Calculations on Co8TiY3 (space group R3m) with PBEsol yield a spin polarisation near the Fermi level of -39.46 % and a largest atomic spin magnetic moment of 0.943 μ_B.
With PBEsol, we obtain for PbCo2Mn (space group Fm-3m) (under uniaxial strain of +0.75% in the [001] direction) (remark: doubtful) a spin polarisation near the Fermi level of 47.10 %.
With PBEsol, we obtain for VCs2Br4I2 (space group I4/mmm) a spin polarisation near the Fermi level of 99.19 % and a largest atomic spin magnetic moment of 1.056 μ_B.
Calculations on CsTiI3 (space group P63/mmc) (+2% biaxial strain in the (10-10) plane) with MS-PBEl yield a spin polarisation near the Fermi level of 99.99 % and a largest atomic spin magnetic moment of 1.570 μ_B.
With PBEsol, we obtain for AuCeOS (space group Cmme) a spin polarisation near the Fermi level of 77.55 % and a largest atomic spin magnetic moment of 0.728 μ_B.
Calculations on YCoF6 (space group R-3) (on the lattice of InCoF6) with PBEsol yield a spin polarisation near the Fermi level of -100 % and a largest atomic spin magnetic moment of 3.115 μ_B.
With OFR2, we obtain for EuSe2 (space group I4/mmm) a spin polarisation near the Fermi level of 90.30 % and a largest atomic spin magnetic moment of 6.140 μ_B.
Calculations on Ti5Co6Nb (space group Cmmm) with r2SCAN yield a spin polarisation near the Fermi level of 66.94 % and a largest atomic spin magnetic moment of 1.456 μ_B.
With PBEsol, we obtain for NiCo4Pd3 (space group Pm) a spin polarisation near the Fermi level of -72.23 % and a largest atomic spin magnetic moment of 1.949 μ_B.
Calculations on WFeS2Se2 (space group C2/m) (cell parameters taken from SnWS2Se2) with LDA (remark: doubtful) yield a spin polarisation near the Fermi level of -46.04 %.
With r2SCAN, we obtain for PrKS2 (space group R-3m) (under biaxial strain of +0.8% in the (0001) plane) a spin polarisation near the Fermi level of 100 % and a largest atomic spin magnetic moment of 1.897 μ_B.
Calculations on CuFr2Cl5 (space group P4/mmm) with MS2 yield a spin polarisation near the Fermi level of 65.54 % and a largest atomic spin magnetic moment of 0.593 μ_B.
With WC, we obtain for Co3Re (space group P6_3/mmc) (cell parameters taken from ReIr3) a spin polarisation near the Fermi level of 7.22 % and a largest atomic spin magnetic moment of 0.832 μ_B.
Calculations on In2Co2Pd3 (space group C2/m) (under biaxial strain of -3% in the (100) plane) with PBEsol yield a spin polarisation near the Fermi level of -48.42 %, a largest atomic spin magnetic moment of 1.466 μ_B, an elastic strain energy of 13.50 meV per atom and an avg. in-plane stress (+ = tension) of -5.318 GPa.
Calculations on Ga2Mn2Se5 (space group P-3m1) with r2SCAN+rVV10 (remark: not the ground state; doubtful) yield a spin polarisation near the Fermi level of 60.96 %.
With PBEsol, we obtain for GaFe4Sc5 (space group P4/mmm) a spin polarisation near the Fermi level of -51.90 % and a largest atomic spin magnetic moment of 1.328 μ_B.
Calculations on AlCu2Co2Ni (space group Imm2) (cell parameters taken from IrCo2Cu2Al) with r2SCAN yield a spin polarisation near the Fermi level of -50.09 % and a largest atomic spin magnetic moment of 1.896 μ_B.
With r2SCAN, we obtain for RhNaF6 (space group R-3) a spin polarisation near the Fermi level of -100 % and a largest atomic spin magnetic moment of 1.231 μ_B.
Calculations on Gd3S2F4 (space group I4/mmm) with r2SCAN yield a spin polarisation near the Fermi level of -91.94 % and a largest atomic spin magnetic moment of 6.690 μ_B.
Calculations on Ag3Pt4Ni (space group P3m1) with PBEsol yield a spin polarisation near the Fermi level of -22.87 %.
Calculations on In2Er6N (space group Fm-3m) (cell parameters taken from La6In2N) with PBEsol yield a spin polarisation near the Fermi level of -93.98 % and a largest atomic spin magnetic moment of 2.423 μ_B.
Calculations on Ni3Pt5 (space group R-3m) with r2SCAN yield a spin polarisation near the Fermi level of -39.48 % and a largest atomic spin magnetic moment of 1.033 μ_B.
With PBEsol, we obtain for Pt5Cr (space group P4/mmm) a spin polarisation near the Fermi level of 4.47 %, a modulus of rigidity (Hill average) of 99.79 GPa, a Hill-averaged Young's modulus of 268.3 GPa, an elastic constant C11 of 506.7 GPa, an elastic constant C12 of 151.9 GPa and an elastic constant C13 of 217.9 GPa.
Calculations on FePt6Ni (space group P4/mmm) (+2% biaxial strain in the (001) plane, other dimensions held) with PBEsol (remark: doubtful) yield a spin polarisation near the Fermi level of -25.20 %.
Calculations on Ti3WO8 (space group Immm) (under biaxial strain of -2.4% in the (001) plane) with r2SCAN yield a spin polarisation near the Fermi level of 45.54 %, a largest atomic spin magnetic moment of 0.764 μ_B, an elastic strain energy of 25.22 meV per atom and an avg. in-plane stress (+ = tension) of -15.90 GPa.
With LDA, we obtain for W2VS4Te2 (space group P3m1) (remark: doubtful: the smearing may have much effect on the result) a spin polarisation near the Fermi level of -2.10 % and a largest atomic spin magnetic moment of 0.369 μ_B.
With HISS, we obtain for Al4RuCo2 (space group R3m) a spin polarisation near the Fermi level of -21.58 % and a largest atomic spin magnetic moment of 2.069 μ_B.
With PBEsol, we obtain for NiRhF6 (space group R-3) (remark: doubtful) a spin polarisation near the Fermi level of -66.61 %.
With HSE06, we obtain for NiUSb (space group P6_3/mmc) a spin polarisation near the Fermi level of 37.36 % and a largest atomic spin magnetic moment of 2.328 μ_B.
With PBEsol, we obtain for Mg5Eu (space group Cmmm) (remark: not the ground state) a spin polarisation near the Fermi level of 53.46 %, a largest atomic spin magnetic moment of 6.896 μ_B and a relative total energy (P6/mmm phase taken as zero) of 8.45 meV per atom.
With LAK, we obtain for CoIn4Cu5 (space group P3m1) (remark: doubtful) a spin polarisation near the Fermi level of -7.50 %.
With PBEsol, we obtain for ErZrBi (space group P4/nmm) a spin polarisation near the Fermi level of -77.42 % and a largest atomic spin magnetic moment of 2.432 μ_B.